Computed values

## TaTiC (space group P31m)
SevenNet-0 (machine-learned potential) results
minimum optical phonon frequency ω_min at the Γ point (imaginary modes negative): 87.89 cm^-1